Simulation summary

Calculations on a Zn atom (neighbours O at 1.92, 1.94, 2.01 and 2.04 Å; nearest metal Ga at 3.24 Å; 2.35 Å from the defect) at an O vacancy (charge +2; the missing O was bonded to 1 In, 1 Ga and 2 Zn; nearest metals Zn at 2.2 Å, Zn at 2.4 Å, In at 2.4 Å, Ga at 3.0 Å and In at 3.6 Å) in amorphous-phase InGaZnO4 with HSE06 on r2SCAN geometries (remark: such values missed their lab check; a learned potential made the glass; includes a lasting rearrangement of the glass) yield a C_Q(⁶⁷Zn) of 31.3 MHz and a quadrupolar asymmetry of 0.29.